Computed values

HSE06 ΔSCF on r2SCAN+rVV10 geometries predicts that a C atom (bonded to 2 H, N and C; C-N 1.49 Å, C-C 1.52 Å) of intact adsorbed SiH2(NEt2)2 on bare (0001) face of beta-Si₃N₄ (coverage 0.67 per nm²) (remark: not checked against measurements; the surface is metastable, as it has a lower form; partly dissociated, with a bond stretched by over 18%; at best metastable, as a reacted form is lower) has a core-level C 1s binding-energy shift (relative to C bonded to 2 H, N and C in gaseous SiH2(NEt2)2) of -0.38 eV.

r2SCAN ΔSCF on r2SCAN+rVV10 geometries predicts that a C atom (in C14H17Ru; bonded to H and 2 C, and to 2 Ru of the surface) of reacted Ru(EtCp)2 (split into C14H17Ru (on Al and Ru) and H (on Ru)) on bare RuAl (110) substrate (coverage 1.00 per nm²) (remark: not checked against measurements; other products may be lower) has a core-level C 1s binding-energy shift (relative to C bonded to H, 2 C and Ru in gaseous Ru(EtCp)2, the higher in binding energy of 2 such, after adding the adsorbate-free surface's work function) of -0.49 eV, an initial-state part of the C 1s shift (relative to C bonded to H, 2 C and Ru in gaseous Ru(EtCp)2, the higher in binding energy of 2 such, after adding the adsorbate-free surface's work function) of 2.18 eV and a final-state (screening) part of the C 1s shift (relative to C bonded to H, 2 C and Ru in gaseous Ru(EtCp)2, the higher in binding energy of 2 such, after adding the adsorbate-free surface's work function) of -2.67 eV.

HSE06 ΔSCF on r2SCAN+rVV10 geometries predicts that a C atom (bonded to 3 H and Si; one of 3 alike) of intact adsorbed SiMe3(OMe) on clean monoclinic ZrO₂(1̄11) surface (coverage 0.75 per nm²) (remark: not checked against measurements; at best metastable, as a reacted form is lower) has a core-level C 1s binding-energy shift (relative to C bonded to 3 H and Si in gaseous SiMe3(OMe)) of 0.28 eV.

RPBE ΔSCF on r2SCAN+rVV10 geometries gives a C atom (bonded to 3 H and C; one of 2 alike) of intact adsorbed HNEt2 on p(2×2)-O/Ir(111) (0.25 ML, fcc hollow) (coverage 0.98 per nm²) (remark: not checked against measurements) a core-level C 1s binding-energy shift (relative to C bonded to 3 H and C in gaseous HNEt2, after adding the adsorbate-free surface's work function) of -0.54 eV.

HSE06 ΔSCF on r2SCAN+rVV10 geometries predicts that a C atom (in C4H12N2Zr; bonded to 3 H and N; one of 4 alike) of the adsorbed product of the step O-H* + O-Zr(NMe2)3* → (O)2Zr(NMe2)2* + HNMe2 (earlier: Zr(NMe2)4 binds at O-H and loses NMe2 as HNMe2) on hydroxylated (1̄11) surface of monoclinic HfO₂ with 2.3 terminal and 2.3 bridging OH groups per nm² (coverage 0.76 per nm²) (remark: not checked against measurements; the product may have lower forms) has a core-level C 1s binding-energy shift (relative to C bonded to 3 H and N in gaseous Zr(NMe2)4, a mean over 8 such atoms) of -0.40 eV.

r2SCAN ΔSCF on r2SCAN+rVV10 geometries gives a C atom (bonded to 3 H and N; one of 8 alike) of intact adsorbed Zr(NMe2)4 on adsorbate-free Ru(0001) (coverage 0.99 per nm²) (remark: not checked against measurements) a core-level C 1s binding-energy shift (relative to C bonded to 3 H and N in gaseous Zr(NMe2)4, a mean over 8 such atoms, after adding the adsorbate-free surface's work function) of -0.36 eV, an initial-state part of the C 1s shift (relative to C bonded to 3 H and N in gaseous Zr(NMe2)4, a mean over 8 such atoms, after adding the adsorbate-free surface's work function) of 2.05 eV and a final-state (screening) part of the C 1s shift (relative to C bonded to 3 H and N in gaseous Zr(NMe2)4, a mean over 8 such atoms, after adding the adsorbate-free surface's work function) of -2.41 eV.

PBEsol ΔSCF on r2SCAN+rVV10 geometries gives a C atom (bonded to H and 2 C, and to Ge of the surface) of intact adsorbed RuCp2 on bare Ge(100), with buckled dimers (p(2×2)) (coverage 0.78 per nm²) (remark: not checked against measurements; partly dissociated, with a bond stretched by over 18%) a core-level C 1s binding-energy shift (relative to C bonded to H, 2 C and Ru in gaseous RuCp2) of -1.16 eV.

PBEsol ΔSCF on r2SCAN+rVV10 geometries predicts that a C atom (in C4H10Ga; bonded to 3 H and C; one of 2 alike) of reacted GaEt3 (split into C4H10Ga (on O) and C2H5 (on Zn)) on hydroxylated wurtzite ZnO(0001), with 5.6 bridging OH per nm² (coverage 0.92 per nm²) (remark: not checked against measurements; the slab has an unscreened polarization field; other products may be lower) has a core-level C 1s binding-energy shift (relative to C bonded to 3 H and C in gaseous GaEt3) of -2.30 eV.

PBEsol ΔSCF on r2SCAN+rVV10 geometries gives a C atom (bonded to 2 H, N and C; one of 6 alike) of intact adsorbed Ta(NtBu)(NEt2)3 on bare Mo(110) (coverage 0.65 per nm²) (remark: not checked against measurements) a core-level C 1s binding-energy shift (relative to C bonded to 2 H, N and C in gaseous Ta(NtBu)(NEt2)3, a mean over 6 such atoms, after adding the adsorbate-free surface's work function) of -0.67 eV.

PBEsol ΔSCF on r2SCAN+rVV10 geometries predicts that a C atom (in C2H6In; bonded to 3 H and In; one of 2 alike) of the adsorbed product of the step O-H* + InMe3 → O-InMe2* + CH4 on α-quartz SiO2(0001) with 9.7 geminal silanols per nm² (coverage 0.70 per nm²) (remark: not checked against measurements; the product may have lower forms) has a core-level C 1s binding-energy shift (relative to C bonded to 3 H and In in gaseous InMe3) of 0.02 eV.

HSE06 ΔSCF on r2SCAN+rVV10 geometries gives a C atom (in a molecule with no bond to the surface; bonded to 3 H and N; one of 4 alike) of intact adsorbed Hf(NEtMe)4 on hydroxylated α-Al₂O₃(0001) surface with 15.3 bridging OH groups per nm² (coverage 0.73 per nm²) (remark: not checked against measurements) a core-level C 1s binding-energy shift (relative to C bonded to 3 H and N in gaseous Hf(NEtMe)4, a mean over 4 such atoms) of -0.80 eV.

HSE06 ΔSCF on r2SCAN+rVV10 geometries gives a C atom (bonded to H and 2 C; one of 5 alike) of intact adsorbed aniline on bare In₀.₅Ga₀.₅As (110) substrate (coverage 0.69 per nm²) (remark: not checked against measurements; the alloy is an ordered stand-in) a core-level C 1s binding-energy shift (relative to C bonded to H and 2 C in gaseous aniline, a mean over 5 such atoms) of -0.21 eV.